{"formula": "stepped Si(001)-(2×1) with rebonded SB steps, H-terminated except at the reaction site", "case": "reaction NH3(g) → NH2* + H* (dissociative adsorption) at the two atoms of the upper terrace's last dimer (bare Si and bare Si), periodic surface cell, 4.73 nm²", "xc": "transition-state theory on HSE06-D3(BJ)//r2SCAN+rVV10 with a CCSD(T) cluster correction", "remark": "r2SCAN+rVV10 missed its lab check on barriers", "log10 of the rate of crossing the barrier in s⁻¹ (from the gas at 1 Torr, per free site, 400 °C)": 4.2, "log10 of the rate of crossing the barrier in s⁻¹ (from the gas at 1 Torr, per free site, 600 °C)": 3.8, "log10 of the rate of crossing the barrier in s⁻¹ (from the gas at 1 Torr, per free site, 800 °C)": 3.6, "log10 of the rate of crossing the barrier in s⁻¹ (from the gas at 1 Torr, per free site, 1000 °C)": 3.5, "log10 of the rate constant of crossing the barrier in s⁻¹ (from the adsorbed state, 400 °C)": 7.4, "log10 of the rate constant of crossing the barrier in s⁻¹ (from the adsorbed state, 600 °C)": 8.7}
{"formula": "amorphous SiO2 with 4.1 OH per nm²", "case": "etch step (*O)3SiF + CHF3(g) → (*O)2SiF2 + *OCHF2 (CHF3 breaking the Si-O back bond), at the Si that starts bonded to F at 1.58, O at 1.60, O at 1.61 and O at 1.63 Å, whose 1.63 Å bond breaks, 1.45 nm² cell", "xc": "transition-state theory on HSE06-D3(BJ)//r2SCAN+rVV10 with a ωB97M-V cluster correction", "remark": "r2SCAN+rVV10 missed its lab check on barriers; one patch of a glass that a learned potential made; one site of one small amorphous model; the reference surface relaxed to a lower form; the saddle may be that of another motion; the surface is metastable, as it has a lower form", "log10 of the rate of crossing the barrier in s⁻¹ (from the gas at 1 Torr, per free site, 25 °C)": -33.3, "log10 of the rate of crossing the barrier in s⁻¹ (from the gas at 1 Torr, per free site, 250 °C)": -18.3, "log10 of the rate of crossing the barrier in s⁻¹ (from the gas at 1 Torr, per free site, 600 °C)": -10.2, "log10 of the rate constant of crossing the barrier in s⁻¹ (from the adsorbed state, 25 °C)": -26.9, "log10 of the rate constant of crossing the barrier in s⁻¹ (from the adsorbed state, 250 °C)": -10.2, "log10 of the rate constant of crossing the barrier in s⁻¹ (from the adsorbed state, 600 °C)": -1.3}